Formula & Space group & lab value & Functional & Remark & Formation enthalpy [eV per atom] \\
\hline
InAlAsBi & P3m1 & - & DFT (PBE) & - & -0.1 \\
TaW$_5$ & P2/m & - & DFT-LDA & - & -0.1 \\
Sc$_3$Co$_2$Ga$_2$P$_4$ & P$\bar{3}$m1 & - & DFT (PBE) & - & -0.8 \\
Fe$_2$BSb & P2$_1$ & - & DFT (r2SCAN) & doubtful: it includes the strain energy of another functional's geometry & 0.3 \\
PtAuCu$_2$Zn$_4$ & Pmmm & - & SevenNet-l3i5 (machine-learned potential) & - & -0.2 \\
ordered Zr$_{0.5}$Ti$_{0.5}$Ge & Pmmn & - & DFT (r2SCAN) & doubtful: it includes the strain energy of another functional's geometry & -0.6 \\
MgPb4SSe4 & I4mm & - & DFT-LDA & - & -0.6 \\
MgCu2-type Al$_2$La & - & formation enthalpy = -150.7 kJ/mol & PET-OMAD-S (machine-learned potential) & - & -0.4 \\
HfTa$_2$C$_2$Si & P$\bar{3}$m1 & - & DFT (PBEsol) & - & -0.6 \\
ordered Hf$_{0.75}$Ti$_{0.25}$C & Cmmm & - & AM05 & - & -0.9 \\
Al$_2$S$_3$ & Cc & Al2S3 (P61): formation enthalpy = -724 kJ/mol (single crystal, 298 K) & PET-OMat-S+D3(BJ) (machine-learned potential) & - & -1.1 \\
Ta$_5$TiC$_3$Si$_3$ & Cm & - & DFT (PBEsol) & - & -0.5 \\